{"formula": "bixbyite indium oxide", "case": "Hg-on-In substitution, charge 0, spin 1/2, on the In site with 6 O at a mean 2.19 Å, about C2 symmetry, nucleus: Hg with 4 O at 2.13 to 2.25 Å, part of the defect, 2.13 Å from the atom with the most spin", "xc": "DD-PBE0 on HSE06 geometries", "remark": "the isotropic part lacks core polarization", "Fermi contact hyperfine coupling of ¹⁹⁹Hg [MHz]": -2423, "anisotropic ¹⁹⁹Hg hyperfine constant b (A∥ = a + 2b) [MHz]": -132}